Simulation summary

Ni<sub>5</sub>N (space group I4/m, tetragonal) by r2SCAN meta-GGA -> shear modulus of elasticity 67 GPa, modulus of elasticity in tension 182 GPa